MgRuPdSn [F-43m] by r²SCAN -> Ru-4d N(EF) per eV per Ru atom 0.83, Pd-4d N(EF) per eV per Pd atom 0.26, Sn-5s N(EF) per eV per Sn atom 0.024, Sn-5p N(EF) per eV per Sn atom 0.29
RbCeBeSe3 [P21/m] by HSE -> computed direct band gap 2.95 eV